DFT results

Formula  Symmetry  Functional  Result
TaFe₂B₄  #71  r2SCAN meta-GGA  formation energy -0.4 eV/atom
ScTe2  Cmcm  r2SCAN+rVV10  nearest neighbours (Sc–Te) 2.87 Å
PdAuSi  F-43m  r2SCAN meta-GGA  states at the Fermi level per eV per atom of its element (Pd 4d) 0.33; states at the Fermi level per eV per atom of its element (Au 5d) 0.15; states at the Fermi level per eV per atom of its element (Si 3p) 0.50
ThNiIn  P-62m  r2SCAN meta-GGA  quadrupole coupling size (In) 111 MHz; highest NQR line (In) 18.1 MHz
LiSrIrH₆  #216  r2SCAN shifted to the HSE06 gap + spin-orbit coupling  onset of direct absorption at 10 per μm 5.69 eV; direct absorption at 589 nm 0.00 per μm; efficiency of an ideal solar cell 0.5 μm thick by direct absorption 0.0 %
RaH₂SiP₄O₁₄  #2  r2SCAN meta-GGA  electron density of states mass 0.51 m_e; effective density of conduction states at 300 K 9.2e+18 per cm³; distance to the next conduction band 1.74 eV; hole mass 8.4 m_e; hole density of states mass 12 m_e; effective density of valence states at 300 K 1e+21 per cm³
SrIrAl₄  #51  r2SCAN meta-GGA  volume 20 Å³/atom
SrPd₄Sn₆  #121  r2SCAN meta-GGA  mean interband ε2 from 800 to 2500 nm 45